Calculated properties

Q: What does DFT-r2SCAN give for an H atom (neighbours Zn at 1.78 Å (which has 3 O), Zn at 1.85 Å (5 O), In at 2.28 Å (5 O); nearest O at 2.83 and 2.92 Å) at an O vacancy holding one H (charge +1; as H on metal; the missing O was bonded to 2 In and 2 Zn; nearest metals Zn at 2.0 Å, Zn at 2.0 Å, In at 2.1 Å, Zn at 3.2 Å and Ga at 3.3 Å) in amorphous InGaZnO4 (cooled at 270 K/ps) (remark: such values missed their lab check, which had only other elements; a learned potential made the glass; includes a lasting rearrangement of the glass)?
A: The quadrupole coupling C_Q of ²H is 0.037 MHz and the field-gradient asymmetry η is 0.64.